DFT results

We ran PBEsol on O₄SiTi (space group #119) (under uniaxial strain of -1.2% in the [110] direction) and found that its V/N is 10 Å³/atom. When CMoTi (space group #119) is calculated with r2SCAN, the C33 is 261.9 GPa, the C44 is 93.40 GPa, the direction-averaged Drude plasma frequency is 3.075 eV, the intraband plasma frequency ωp (E ∥ ab) is 3.054 eV, the ħω_p,c is 3.116 eV and the direction-averaged resistivity scaling figure of merit (ρ0λ) is 16.65 10⁻¹⁶ Ω m². When T2-MgAl2C2 (space group P-3m1) is calculated with PBEsol, the Debye temperature derived from elastic moduli is 826.2 K. We ran PBEsol on Cs₃F₄Li (space group #221) and found that its V/N is 24 Å³/atom.